First-principles data

crystal & space group & system & theory & formation enthalpy [eV/atom] \\
\hline
TiNi2SiGe & I4mm & 1 + 1 superlattice & DFT-r2SCAN & -0.5 \\